At the r2SCANh level, BaSrCeO₄ (space group Pnma, no. 62) shows a calculated bandgap energy of 3.01 eV.
At the r2SCAN meta-GGA level, CuPt₂O₃ (space group Ama2, no. 40) shows a calculated bandgap energy of 0.29 eV.